Simulation summary

In₃Ag₃Mg₈ in P4/mmm, No. 123 by DFT (PBEsol) -> formation energy -0.15 eV atom⁻¹
L21 AlVFe₂ (111) surface, NM calculation by r2SCAN meta-GGA (remark: may be polar) -> γ_surf 3.89 J m-2
Mo₃O₇F₂ in Amm2, No. 38 by DFT (PBEsol) -> B0 189 GPa
ZnGaGeN3 in P21, (103) surface by r2SCAN meta-GGA (remark: may be polar) -> γ_surf 1.84 J m-2
LuTe3 in Cmcm by r2SCAN+rVV10, from the Fermi surface -> mean plasma energy ħω_p 6.11 eV
W₆BaBr₃Cl₁₁ in P31c, No. 159 by r2SCAN meta-GGA -> B0 13 GPa
Mg₃YSi₄ in Amm2, No. 38 by r2SCAN meta-GGA -> middle principal plasma frequency normalised by the highest 0.85, integrated solar absorptance A_sol of an optically flat surface 44 %, luminous transmittance in daylight (10 nm film) 22 %, LSPR quality factor −ε′/ε″ (λ = 300 nm) 0.47, R(300 nm) 58 %, polarization-dependent reflectance difference (300 nm) 12 points
GaIn₂Ni₃ in P6̄m2, No. 187 by DFT (PBEsol) -> magnetic moment per atom 0.00 Bohr magnetons per atom
Mo₂Ti₂N₃ in I4/mmm, No. 139 by r2SCAN meta-GGA -> density ρ 7.32 g cm⁻³, energy above the convex hull of competing phases 76 meV per atom, cohesive energy per atom 6.19 eV atom⁻¹, total density of states (TDOS) at EF 0.37 per eV per atom
Hf₂O in P3̄m1, No. 164 by DFT (PBEsol) -> B0 189 GPa
Mo3Sb4AsTe2 in I4/mmm by DD-r2SCANH with spin-orbit coupling -> DD-r²SCANH Eg(min. direct) − Eg(fundamental) 0.13 eV
Cr2Mn6Cu3Al8Si10 in I4/mmm by Meep, on r2SCAN -> extinction ratio of the wire grid at 365 nm 57.6 dB, wire-grid polarizer transmittance at 365 nm 59 %
PtOsTaYSb₂ in Pmn2₁, No. 31 by r2SCAN meta-GGA -> modulus of rigidity (G) 64 GPa, elastic modulus (E) 168 GPa
ordered AlAs₀.₂₅P₀.₇₅ in Amm2, No. 38 by r2SCAN+rVV10 -> volume per atom 21.0 Å³ per atom
Ga₃ScO₆ in R3, No. 146 by r2SCAN meta-GGA -> formation energy -2.47 eV atom⁻¹
Tc₅OsN₃ in R3m, No. 160 by r2SCAN meta-GGA -> volume per atom 11.1 Å³ per atom